Simulation summary

formula, space group, functional, compression modulus [GPa]
Sr3Cu2Sc2O5S2, I4/mmm, r2SCAN, 102